hybrid DFT (HSE06) gives a (010) slab of orthorhombic PdRh₅Y₆ [Cmmm] (21.5 Å thick film) a calculated band gap Eg of 0.00 eV.
DFT (r2SCAN) predicts that a (100) slab of orthorhombic Cd₂STe [Pmn2₁] (6.5 Å thick film) has a calculated band gap Eg of 2.03 eV.
hybrid DFT (HSE06) gives rhombohedral NiBi₂Ba₂Te₂O₁₂ [R3̄] a calculated band gap Eg of 4.41 eV.
HISS gives a (100) slab of triclinic CuClI [P1̄] (12.1 Å thick film) a calculated band gap Eg of 0.00 eV.